Computed values

Crystal  Space group  Theory  Remark  Result
zinc metasilicate  #161  r2SCAN+D3(BJ)-ATM  without LO-TO splitting  maximum zone-center phonon frequency (no LO-TO splitting) 849 cm^-1
Sc₄Nb₄Sn₃Ge  #107  AM05  -  density of states N(E) averaged over approximately EF ± 0.4 eV 0.802 states/eV per atom